Calculated properties

We ran SevenNet-0+D3(BJ) (machine-learned potential) on a BaBi<sub>2</sub>O<sub>6</sub>(10-11) slab in P-31m (slab thickness = 14.8 Å) and found that its γ<sub>surf</sub> is 0.76 J m-2. When substitutional vanadium on the Nb site (next to 12 Co, 1 Nb and 3 W) in TaNb<sub>2</sub>WCo<sub>8</sub> in P3m1 (1 out of 6) is calculated with r²SCAN+SOC, the electronic DOS in a window of about ±0.4 eV centered on the Fermi energy is 1.413 states/eV per atom. We ran PBEsol on WVO4 in P-421m and found that its electronic DOS in a window of about ±0.4 eV centered on the Fermi energy is 0.417 states/eV per atom. When a neutral vacancy on the Cu sublattice (site 2 of 5) in Y<sub>2</sub>Cu<sub>7</sub>Al in P-4m2 (supercell size: 40 atoms) is calculated with r2SCAN, the electronic DOS in a window of about ±0.4 eV centered on the Fermi energy is 0.497 states/eV per atom.